Calculated properties

* Hf5NbC6 (P-3m1), Sn substituting for Nb, 1 in 4: r²SCAN lattice constant a 3.271 Å, lattice constant c 16.01 Å, mean distance from the doped site to its 6 nearest neighbours 2.326 Å, change in volume per atom 0.776 %
* CdMg2PAs (P3m1), In_Cd center, site fraction 1/6: PBE lattice constant a 4.262 Å, lattice constant c 6.830 Å, mean distance from the doped site to its 4 nearest neighbours 2.692 Å, change in volume per atom 1.124 %
* GaB4N3P2 (R3m), Pb_Ga center, site fraction 1/4: PBEsol lattice constant a 2.978 Å, lattice constant c 37.41 Å, mean distance from the doped site to its 3 nearest neighbours 2.141 Å, change in volume per atom 3.059 %
* ZnWO4 (P2/c), Cl substituting for O (2-fold site), 1 in 16: r²SCAN lattice constant a 4.766 Å, lattice constant b 5.931 Å, lattice constant c 4.982 Å, mean distance from the doped site to its nearest neighbour 2.280 Å, change in volume per atom 6.832 %